First-principles data

Hf<sub>2</sub>Co<sub>3</sub>Ni (space group R-3m, rhombohedral)
functional: DFT (r2SCAN)
modulus of the Hf atomic spin moment with SO coupling: 0.24 Bohr magnetons
modulus of the Co atomic spin moment with SO coupling: 1.46 Bohr magnetons
total spin magnetic moment with spin-orbit coupling: 3.19 μB per formula unit

TlIn<sub>2</sub>VCl<sub>6</sub> (space group P2<sub>1</sub>/c, monoclinic)
functional: r²SCAN+U+rVV10
modulus of the V atomic spin moment with SO coupling: 1.79 Bohr magnetons

AgCr<sub>2</sub>Te<sub>4</sub> (space group Fd-3m, cubic)
functional: r²SCAN+rVV10
modulus of the Cr atomic spin moment with SO coupling: 3.12 Bohr magnetons
modulus of the Te atomic spin moment with SO coupling: 0.16 Bohr magnetons
total spin magnetic moment with spin-orbit coupling: 5.68 μB per formula unit

Ta<sub>2</sub>CrMn<sub>3</sub> (space group R-3m, rhombohedral)
functional: DFT (r2SCAN)
modulus of the Ta atomic spin moment with SO coupling: 0.24 Bohr magnetons
modulus of the Cr atomic spin moment with SO coupling: 1.54 Bohr magnetons
modulus of the Mn atomic spin moment with SO coupling: 2.27 Bohr magnetons
total spin magnetic moment with spin-orbit coupling: 4.51 μB per formula unit

Ni<sub>2</sub>RhTe<sub>3</sub> (space group P2<sub>1</sub>/m, monoclinic)
functional: r²SCAN+rVV10
modulus of the Rh atomic spin moment with SO coupling: 0.16 Bohr magnetons

K<sub>3</sub>Ce<sub>2</sub>HgS<sub>6</sub> (space group C2/m, monoclinic)
functional: r²SCAN+rVV10
modulus of the Ce atomic spin moment with SO coupling: 0.54 Bohr magnetons

NiRuSb<sub>4</sub> (space group P2/m, monoclinic)
functional: DFT (r2SCAN)
modulus of the Ru atomic spin moment with SO coupling: 0.40 Bohr magnetons

Am2Hf2O7 (space group Fd-3m)
functional: DFT (r2SCAN)
modulus of the Am atomic spin moment with SO coupling: 5.24 Bohr magnetons
total spin magnetic moment with spin-orbit coupling: 11.70 μB per formula unit

K3PuSb2Se6 (space group C2/m)
functional: r²SCAN+rVV10
modulus of the Pu atomic spin moment with SO coupling: 4.66 Bohr magnetons

Mn<sub>3</sub>PdPt<sub>4</sub> (space group Cmmm, orthorhombic)
functional: DFT (r2SCAN)
modulus of the Mn atomic spin moment with SO coupling: 4.04 Bohr magnetons
total spin magnetic moment with spin-orbit coupling: 4.27 μB per formula unit

TlPu<sub>3</sub>Br<sub>8</sub> (space group R-3m, rhombohedral)
functional: r²SCAN+U
modulus of the Pu atomic spin moment with SO coupling: 5.17 Bohr magnetons
total spin magnetic moment with spin-orbit coupling: 16.59 μB per formula unit

LiNpO<sub>2</sub>(AsO<sub>4</sub>) (space group P-1, triclinic)
functional: DFT (r2SCAN)
modulus of the Np atomic spin moment with SO coupling: 0.73 Bohr magnetons
total spin magnetic moment with spin-orbit coupling: 0.93 μB per formula unit

KNpI<sub>6</sub> (space group C2/m, monoclinic)
functional: r²SCAN+rVV10
modulus of the Np atomic spin moment with SO coupling: 2.60 Bohr magnetons

MgCd2PuO6 (space group R3)
functional: DFT (r2SCAN)
modulus of the Pu atomic spin moment with SO coupling: 0.01 Bohr magnetons
total spin magnetic moment with spin-orbit coupling: 0.01 μB per formula unit

Ba<sub>2</sub>NiPt<sub>6</sub>P (space group R-3m, rhombohedral)
functional: DFT (r2SCAN)
modulus of the Ni atomic spin moment with SO coupling: 0.76 Bohr magnetons
total spin magnetic moment with spin-orbit coupling: 0.93 μB per formula unit

UCu2Li2Te4 (space group C2/m)
functional: r²SCAN+rVV10
modulus of the U atomic spin moment with SO coupling: 2.06 Bohr magnetons

Ba<sub>2</sub>La<sub>3</sub>Cu<sub>2</sub>CmO<sub>10</sub> (space group Amm2, orthorhombic)
functional: r²SCAN+U
modulus of the Cu atomic spin moment with SO coupling: 0.62 Bohr magnetons
Cm-site μ<sub>spin</sub> magnitude (incl. SO coupling): 6.15 Bohr magnetons
total spin magnetic moment with spin-orbit coupling: 4.84 μB per formula unit

TiRhPt<sub>6</sub> (space group P4/mmm, tetragonal)
functional: DFT (r2SCAN)
modulus of the Rh atomic spin moment with SO coupling: 0.52 Bohr magnetons

Cr<sub>4</sub>VTe<sub>8</sub> (space group P-3m1, trigonal)
functional: r²SCAN+rVV10
modulus of the V atomic spin moment with SO coupling: 2.00 Bohr magnetons
modulus of the Te atomic spin moment with SO coupling: 0.19 Bohr magnetons
total spin magnetic moment with spin-orbit coupling: 13.56 μB per formula unit

Bi<sub>5</sub>FeTi<sub>3</sub>O<sub>15</sub> (space group P2<sub>1</sub>, monoclinic)
functional: r²SCAN+U
modulus of the Fe atomic spin moment with SO coupling: 3.93 Bohr magnetons

Li<sub>2</sub>NpSnSe<sub>4</sub> (space group P2/m, monoclinic)
functional: DFT (r2SCAN)
modulus of the Np atomic spin moment with SO coupling: 2.96 Bohr magnetons

LiV<sub>3</sub>I<sub>8</sub> (space group R-3m, rhombohedral)
functional: r²SCAN+U+rVV10
modulus of the V atomic spin moment with SO coupling: 2.53 Bohr magnetons
total spin magnetic moment with spin-orbit coupling: 8.03 μB per formula unit

Sc<sub>2</sub>Mn<sub>2</sub>Sn<sub>2</sub>C (space group C2/m, monoclinic)
functional: DFT (r2SCAN)
modulus of the Mn atomic spin moment with SO coupling: 2.88 Bohr magnetons

Ba<sub>2</sub>FeHfO<sub>6</sub> (space group Fm-3m, cubic)
functional: r²SCAN+U
modulus of the Fe atomic spin moment with SO coupling: 3.67 Bohr magnetons

Hg<sub>3</sub>NpSe<sub>2</sub>Cl<sub>6</sub> (space group C2/m, monoclinic)
functional: r²SCAN+U
modulus of the Np atomic spin moment with SO coupling: 2.72 Bohr magnetons
total spin magnetic moment with spin-orbit coupling: 2.87 μB per formula unit

KTlAgF<sub>6</sub> (space group C2, monoclinic)
functional: DFT (r2SCAN)
modulus of the Ag atomic spin moment with SO coupling: 0.58 Bohr magnetons
total spin magnetic moment with spin-orbit coupling: 0.99 μB per formula unit

Rb<sub>3</sub>PbNp<sub>2</sub>O<sub>9</sub> (space group P-3m1, trigonal)
functional: DFT (r2SCAN)
modulus of the Np atomic spin moment with SO coupling: 1.10 Bohr magnetons

TiAu<sub>3</sub>Zn (space group C2/m, monoclinic)
functional: DFT (r2SCAN)
modulus of the Ti atomic spin moment with SO coupling: 0.99 Bohr magnetons
total spin magnetic moment with spin-orbit coupling: 1.31 μB per formula unit

LiSnRuO<sub>4</sub> (space group Imma, orthorhombic)
functional: DFT (r2SCAN)
modulus of the Ru atomic spin moment with SO coupling: 0.25 Bohr magnetons
total spin magnetic moment with spin-orbit coupling: 0.37 μB per formula unit

Tl<sub>3</sub>Ce<sub>2</sub>NpSe<sub>6</sub> (space group C2/m, monoclinic)
functional: r²SCAN+rVV10
modulus of the Ce atomic spin moment with SO coupling: 1.02 Bohr magnetons
modulus of the Np atomic spin moment with SO coupling: 3.54 Bohr magnetons
total spin magnetic moment with spin-orbit coupling: 5.86 μB per formula unit

RuTl3Cl7 (space group Cm)
functional: r²SCAN+rVV10
modulus of the Ru atomic spin moment with SO coupling: 1.18 Bohr magnetons

Na<sub>3</sub>Tl<sub>3</sub>CoF<sub>8</sub> (space group R-3m, rhombohedral)
functional: r²SCAN+U
modulus of the Co atomic spin moment with SO coupling: 2.65 Bohr magnetons
total spin magnetic moment with spin-orbit coupling: 3.00 μB per formula unit